Simulation summary

According to HSE06 on r2SCAN geometries, an O atom (of a hydroxyl; neighbours Ga at 1.88 Å (which has 5 O), Ga at 1.98 Å (5 O); H at 0.969 Å; 0.97 Å from the defect) at interstitial H (charge -1; as a hydroxyl; nearest metals Ga at 2.3 Å, Ga at 2.3 Å, Zn at 2.8 Å, Zn at 3.0 Å and In at 3.0 Å) in amorphous In-Ga-Zn-O (In:Ga:Zn = 1:2:1) (remark: such values missed their lab check; a learned potential made the glass; metals trap two of the electrons, and in HSE06 such forms are almost never as stable as charge +1; includes a lasting rearrangement of the glass; the sign means little, as η is near 1) has a nuclear quadrupole coupling constant C_Q of ¹⁷O of 6.75 MHz and an EFG asymmetry parameter η of 0.83.

According to LAK on r2SCAN geometries, an O atom (bonded to 1 In and 2 Ga; 1.66 Å from the defect) at an O vacancy (charge +2; the missing O was bonded to 3 Ga; nearest metals Ga at 1.4 Å, Ga at 2.2 Å, Ga at 2.4 Å, Ga at 3.4 Å and Ga at 3.5 Å) in amorphous In-Ga oxide (In:Ga = 1:5) (remark: such values missed their lab check; a learned potential made the glass; the structure isn't a minimum in HSE06; includes a lasting rearrangement of the glass) has a nuclear quadrupole coupling constant C_Q of ¹⁷O of 6.09 MHz.

At the HSE06 on r2SCAN geometries level, an O atom (bonded to 2 In and 1 Ga; 3.85 Å from the defect) at an O vacancy holding one H (charge +1; as H on metal; the missing O was bonded to 3 In and 1 Ga; nearest metals Ga at 1.9 Å, In at 2.3 Å, In at 2.6 Å, In at 2.7 Å and Ga at 3.6 Å) in amorphous In-Ga oxide (In:Ga = 1:1) (remark: such values missed their lab check; a learned potential made the glass) shows a nuclear quadrupole coupling constant C_Q of ¹⁷O of 5.99 MHz.

At the LAK on r2SCAN geometries level, an O atom (neighbours Ga at 1.83 Å (which has 4 O), Zn at 1.89 Å (4 O), Zn at 1.90 Å (4 O); 2.83 Å from the defect) at an O vacancy holding one H (charge +1; as H on metal; the missing O was bonded to 2 Ga and 1 Zn; nearest metals Ga at 1.7 Å, Zn at 3.0 Å, Ga at 3.0 Å, Ga at 3.2 Å and Ga at 3.5 Å) in Ga-Zn-O in the amorphous phase (Ga:Zn at. ratio 2:1) (remark: such values missed their lab check; a learned potential made the glass; includes a lasting rearrangement of the glass) shows a nuclear quadrupole coupling constant C_Q of ¹⁷O of 3.16 MHz and an EFG asymmetry parameter η of 0.88.

According to LAK on r2SCAN geometries, an O atom (bonded to 1 In, 2 Ga and 1 Zn; 2.48 Å from the defect) at interstitial H (charge +1; as a hydroxyl; nearest metals Zn at 2.4 Å, Ga at 2.7 Å, Zn at 2.8 Å, Ga at 2.8 Å and Zn at 2.9 Å) in low-density amorphous structure of InGaZnO4 at 5.53 grams per cubic centimetre (remark: such values missed their lab check; a learned potential made the glass) has a nuclear quadrupole coupling constant C_Q of ¹⁷O of -2.27 MHz.

At the HSE06 on r2SCAN geometries level, an O atom (bonded to 4 Zn; 3.33 Å from the defect) at interstitial H (charge -1; as a hydroxyl; nearest metals Zn at 2.4 Å, Zn at 2.5 Å, Zn at 2.5 Å, Ga at 2.5 Å and Zn at 2.9 Å) in amorphous In-Ga-Zn-O (In:Ga:Zn = 1:1:2) (remark: such values missed their lab check; a learned potential made the glass; it may ionize in a larger cell; metals trap two of the electrons, and in HSE06 such forms are almost never as stable as charge +1) shows a nuclear quadrupole coupling constant C_Q of ¹⁷O of 1.70 MHz.

At the LAK on r2SCAN geometries level, an O atom (bonded to 3 Ga; 2.90 Å from the defect) at an O vacancy (charge +2; the missing O was bonded to 3 Ga; nearest metals Ga at 2.1 Å, Ga at 2.1 Å, Ga at 2.2 Å, Ga at 3.1 Å and Ga at 3.1 Å) in Ga2O3 in the amorphous phase (remark: such values missed their lab check; a learned potential made the glass) shows a nuclear quadrupole coupling constant C_Q of ¹⁷O of 6.55 MHz.

At the r²SCAN level, an O atom (bonded to 1 In and 3 Zn at 1.88 to 2.18 Å) in amorphous In-Ga-Zn-O (In:Ga:Zn = 5:1:6) (pristine, quenched model 5) (remark: such values missed their lab check; a learned potential made the glass) shows a nuclear quadrupole coupling constant C_Q of ¹⁷O of 1.53 MHz and an EFG asymmetry parameter η of 0.62.

At the LAK on r2SCAN geometries level, an O atom (bonded to 1 Ga and 3 Zn; 2.70 Å from the defect) at interstitial H (charge -1; as a hydroxyl; nearest metals In at 2.4 Å, Zn at 2.4 Å, In at 2.5 Å, Ga at 2.6 Å and In at 3.1 Å) in amorphous In-Ga-Zn-O (In:Ga:Zn = 3:2:1) (remark: such values missed their lab check; a learned potential made the glass; metals trap two of the electrons, and in HSE06 such forms are almost never as stable as charge +1; the sign means little, as η is near 1) shows a nuclear quadrupole coupling constant C_Q of ¹⁷O of 3.72 MHz.

According to LAK on r2SCAN geometries, an O atom (bonded to 1 In and 2 Ga; 3.83 Å from the defect) at an O vacancy holding one H (charge +1; as H on metal; the missing O was bonded to 2 In and 2 Ga; nearest metals Ga at 1.9 Å, Ga at 2.2 Å, In at 2.4 Å, In at 2.4 Å and Zn at 3.5 Å) in amorphous In-Ga-Zn-O (In:Ga:Zn = 2:3:1) (remark: such values missed their lab check; a learned potential made the glass) has a nuclear quadrupole coupling constant C_Q of ¹⁷O of 5.49 MHz.

At the LAK on r2SCAN geometries level, an O atom (bonded to 3 In and 1 Zn; 3.78 Å from the defect) at an O vacancy (charge 0; the missing O was bonded to 3 In and 1 Ga; nearest metals In at 1.9 Å, In at 2.1 Å, In at 2.3 Å, Ga at 2.9 Å and Zn at 3.3 Å) in amorphous In-Ga-Zn oxide (In:Ga:Zn = 3:1:2) (remark: such values missed their lab check; a learned potential made the glass) shows a nuclear quadrupole coupling constant C_Q of ¹⁷O of 3.10 MHz.

According to r²SCAN, an O atom (bonded to 3 In and 1 Ga; 2.75 Å from the defect) at an O vacancy (charge +2; the missing O was bonded to 4 In; nearest metals In at 2.3 Å, In at 2.4 Å, In at 2.5 Å, In at 2.8 Å and In at 3.0 Å) in amorphous In-Ga oxide (In:Ga = 2:1) (remark: such values missed their lab check; a learned potential made the glass) has a nuclear quadrupole coupling constant C_Q of ¹⁷O of -2.68 MHz and an EFG asymmetry parameter η of 0.57.

According to HSE06 on r2SCAN geometries, an O atom (bonded to 3 In and 1 Zn; 2.85 Å from the defect) at interstitial H (charge -1; as H on metal; nearest metals In at 1.9 Å, In at 1.9 Å, In at 3.1 Å, In at 3.3 Å and Zn at 3.4 Å) in In-Zn-O in the amorphous phase (In:Zn at. ratio 5:1) (remark: such values missed their lab check; a learned potential made the glass; usually not the lowest form at this charge) has a nuclear quadrupole coupling constant C_Q of ¹⁷O of -1.91 MHz.

At the HSE06 on r2SCAN geometries level, an O atom (bonded to 3 Ga; 2.62 Å from the defect) at interstitial H (charge -1; as H on metal; nearest metals Ga at 1.6 Å, Ga at 2.3 Å, Ga at 2.8 Å, Ga at 2.9 Å and Zn at 3.0 Å) in Ga-Zn-O in the amorphous phase (Ga:Zn at. ratio 5:1) (remark: such values missed their lab check; a learned potential made the glass; usually not the lowest form at this charge) shows a nuclear quadrupole coupling constant C_Q of ¹⁷O of 5.62 MHz.

At the LAK on r2SCAN geometries level, an O atom (bonded to 3 In and 1 Zn; 3.72 Å from the defect) at an O vacancy (charge +2; the missing O was bonded to 3 In and 1 Zn; nearest metals Zn at 2.1 Å, In at 2.4 Å, In at 2.5 Å, In at 3.0 Å and Zn at 3.7 Å) in In-Zn-O in the amorphous phase (In:Zn at. ratio 2:1) (remark: such values missed their lab check; a learned potential made the glass; includes a lasting rearrangement of the glass) shows a nuclear quadrupole coupling constant C_Q of ¹⁷O of 4.26 MHz.

According to r²SCAN, an O atom (bonded to 2 In and 2 Ga at 1.85 to 2.21 Å) in In-Ga-O in the amorphous phase (In:Ga at. ratio 1:2) (pristine, quenched model 5) (remark: such values missed their lab check; a learned potential made the glass) has a nuclear quadrupole coupling constant C_Q of ¹⁷O of -2.03 MHz and an EFG asymmetry parameter η of 0.63.

According to LAK on r2SCAN geometries, an O atom (bonded to 2 Ga and 2 Zn; 3.94 Å from the defect) at interstitial H (charge -1; as a hydroxyl; nearest metals Zn at 2.2 Å, Zn at 2.5 Å, Ga at 2.7 Å, Ga at 2.8 Å and Ga at 3.0 Å) in Ga-Zn-O in the amorphous phase (Ga:Zn at. ratio 1:1) (remark: such values missed their lab check; a learned potential made the glass; metals trap two of the electrons; the sign means little, as η is near 1) has a nuclear quadrupole coupling constant C_Q of ¹⁷O of 2.36 MHz.

At the r²SCAN level, an O atom (bonded to 1 In and 4 Zn; 2.50 Å from the defect) at an O vacancy holding one H (charge -1; as H on metal; the missing O was bonded to 4 Zn; nearest metals Zn at 1.7 Å, Zn at 1.8 Å, Zn at 1.9 Å, Zn at 2.1 Å and Zn at 3.2 Å) in In-Zn-O in the amorphous phase (In:Zn at. ratio 1:5) (remark: such values missed their lab check; a learned potential made the glass; it may ionize in a larger cell; metals trap two of the electrons, and in HSE06 such forms are almost never as stable as charge +1) shows a nuclear quadrupole coupling constant C_Q of ¹⁷O of -1.85 MHz and an EFG asymmetry parameter η of 0.64.

According to r²SCAN, an O atom (bonded to 1 In and 2 Ga at 1.81 to 2.20 Å) in In-Ga-O in the amorphous phase (In:Ga at. ratio 3:1) (pristine, quenched model 5) (remark: such values missed their lab check; a learned potential made the glass) has a nuclear quadrupole coupling constant C_Q of ¹⁷O of 5.48 MHz and an EFG asymmetry parameter η of 0.62.

According to HSE06 on r2SCAN geometries, an O atom (bonded to 3 In and 1 Ga; 3.43 Å from the defect) at an O vacancy (charge +2; the missing O was bonded to 2 In and 1 Ga; nearest metals Ga at 1.7 Å, In at 2.1 Å, In at 2.3 Å, In at 3.2 Å and Ga at 3.3 Å) in amorphous In-Ga-Zn-O (In:Ga:Zn = 3:1:1) (remark: such values missed their lab check; a learned potential made the glass) has a nuclear quadrupole coupling constant C_Q of ¹⁷O of -2.96 MHz.

According to LAK on r2SCAN geometries, an O atom (bonded to 1 In and 2 Ga; 2.95 Å from the defect) at an O vacancy with one H 2.9 Å away (charge -1; as H on metal; the missing O was bonded to 2 Ga and 1 Zn; the metals nearest to the vacant site are In at 2.1 Å, In at 2.1 Å, Zn at 2.2 Å, Zn at 3.3 Å and Ga at 3.4 Å) in amorphous In-Ga-Zn-O (In:Ga:Zn = 2:1:2) (remark: such values missed their lab check; a learned potential made the glass; it may ionize in a larger cell; metals trap two of the electrons, and in HSE06 such forms are almost never as stable as charge +1; includes a lasting rearrangement of the glass) has a nuclear quadrupole coupling constant C_Q of ¹⁷O of 4.55 MHz.

According to HSE06 on r2SCAN geometries, an O atom (bonded to 1 In and 3 Zn at 1.94 to 2.36 Å) in amorphous In-Zn oxide (In:Zn = 1:2) (defect-free, quenched sample 5) (remark: such values missed their lab check; a learned potential made the glass) has a nuclear quadrupole coupling constant C_Q of ¹⁷O of 1.75 MHz.

According to HSE06 on r2SCAN geometries, an O atom (bonded to 1 In, 1 Ga and 1 Zn; 3.72 Å from the defect) at an O vacancy with one H 2.2 Å away (charge -1; as H on metal; the missing O was bonded to 1 In, 1 Ga and 2 Zn; the metals nearest to the vacant site are Zn at 1.4 Å, Ga at 1.5 Å, Zn at 2.0 Å, In at 2.4 Å and Zn at 3.4 Å) in amorphous In-Ga-Zn oxide (In:Ga:Zn = 4:2:3) (remark: such values missed their lab check; a learned potential made the glass; it may ionize in a larger cell; metals trap two of the electrons, and in HSE06 such forms are almost never as stable as charge +1) has a nuclear quadrupole coupling constant C_Q of ¹⁷O of 4.52 MHz.

According to r²SCAN, an O atom (bonded to 1 In and 3 Zn; 2.96 Å from the defect) at an O vacancy with one H 3.9 Å away (charge -1; as H on metal; the missing O was bonded to 1 In and 3 Zn; the metals nearest to the vacant site are Zn at 1.5 Å, Zn at 1.7 Å, Zn at 1.8 Å, Zn at 2.6 Å and Zn at 2.9 Å) in In-Zn-O in the amorphous phase (In:Zn at. ratio 1:3) (remark: such values missed their lab check; a learned potential made the glass; metals trap two of the electrons, and in HSE06 such forms are almost never as stable as charge +1; the sign means little, as η is near 1) has a nuclear quadrupole coupling constant C_Q of ¹⁷O of -1.50 MHz and an EFG asymmetry parameter η of 0.99.

At the HSE06 on r2SCAN geometries level, an O atom (neighbours Zn at 1.97 Å (which has 4 O), Zn at 1.97 Å (4 O), Zn at 1.98 Å (4 O), Zn at 2.25 Å (4 O); 2.31 Å from the defect) at an O vacancy (charge 0; the missing O was bonded to 4 Zn; nearest metals Zn at 1.7 Å, Zn at 1.8 Å, Zn at 2.0 Å, Zn at 3.1 Å and Zn at 3.3 Å) in amorphous Ga-Zn oxide (Ga:Zn = 1:2) (remark: such values missed their lab check; a learned potential made the glass) shows a nuclear quadrupole coupling constant C_Q of ¹⁷O of 2.85 MHz and an EFG asymmetry parameter η of 0.41.

According to r²SCAN, an O atom (bonded to 4 Zn; 2.87 Å from the defect) at an O vacancy (charge 0; the missing O was bonded to 4 Zn; nearest metals Zn at 1.6 Å, Zn at 1.7 Å, Zn at 1.7 Å, Zn at 2.0 Å and Zn at 3.1 Å) in Ga-Zn-O in the amorphous phase (Ga:Zn at. ratio 1:5) (remark: such values missed their lab check; a learned potential made the glass) has a nuclear quadrupole coupling constant C_Q of ¹⁷O of 2.64 MHz and an EFG asymmetry parameter η of 0.15.

According to LAK on r2SCAN geometries, an O atom (bonded to 4 In and 1 Zn; 3.44 Å from the defect) at two interstitial H from a split H2 (charge 0; as one H on metal and a hydroxyl; the metals nearest to either H are Zn at 1.7 Å, Zn at 2.0 Å, In at 2.5 Å, In at 2.6 Å and In at 2.6 Å) in amorphous In-Ga-Zn-O (In:Ga:Zn = 5:1:3) (remark: such values missed their lab check; a learned potential made the glass) has a nuclear quadrupole coupling constant C_Q of ¹⁷O of 3.12 MHz.

According to HSE06 on r2SCAN geometries, an O atom (bonded to 2 In and 1 Ga; 3.52 Å from the defect) at an O vacancy holding one H (charge -1; as H on metal; the missing O was bonded to 2 Ga and 1 Zn; nearest metals Ga at 1.5 Å, Ga at 1.5 Å, Zn at 2.1 Å, Zn at 3.5 Å and Zn at 3.6 Å) in amorphous In-Ga-Zn oxide (In:Ga:Zn = 1:4:1) (remark: such values missed their lab check; a learned potential made the glass; metals trap two of the electrons, and in HSE06 such forms are almost never as stable as charge +1) has a nuclear quadrupole coupling constant C_Q of ¹⁷O of 5.82 MHz.

According to r²SCAN, an O atom (bonded to 3 In; 3.74 Å from the defect) at interstitial H (charge +1; as a hydroxyl; nearest metals In at 2.4 Å, In at 2.6 Å, In at 2.7 Å, In at 2.9 Å and In at 3.0 Å) in In2O3 in the amorphous phase (remark: such values missed their lab check; a learned potential made the glass) has a nuclear quadrupole coupling constant C_Q of ¹⁷O of 4.85 MHz and an EFG asymmetry parameter η of 0.62.

According to HSE06 on r2SCAN geometries, an O atom (bonded to 3 In and 1 Zn at 2.08 to 2.27 Å) in amorphous In-Ga-Zn-O (In:Ga:Zn = 4:1:1) (pristine, quenched model 5) (remark: such values missed their lab check; a learned potential made the glass) has a nuclear quadrupole coupling constant C_Q of ¹⁷O of -2.23 MHz.

According to HSE06 on r2SCAN geometries, an O atom (bonded to 2 In and 1 Ga at 1.84 to 2.17 Å) in amorphous In-Ga-Zn-O (In:Ga:Zn = 10:1:1) (pristine, quenched model 7) (remark: such values missed their lab check; a learned potential made the glass) has a nuclear quadrupole coupling constant C_Q of ¹⁷O of 5.69 MHz.